Calculated properties

| Compound | Symmetry | Case | Method | Result |
|---|---|---|---|---|
| Ir<sub>3</sub>Co<sub>4</sub>Ag | #10 | Co-site Fe (site 1 of 3), 1 in 16 | DFT (PBEsol) | unit cell dimension a 4.516 Å; lattice constant b 5.301 Å; c-axis length 4.521 Å; mean dopant–neighbour distance over the 12 closest atoms 2.637 Å; change in average atomic volume 0.201 % |
| Ti<sub>7</sub>WC<sub>6</sub>N<sub>2</sub> | #6 | Ti-site Pb (site 1 of 7), 1 in 14 | r2SCAN meta-GGA | unit cell dimension a 5.323 Å; lattice constant b 3.068 Å; c-axis length 10.24 Å; mean dopant–neighbour distance over the 6 closest atoms 2.298 Å; change in average atomic volume 3.188 % |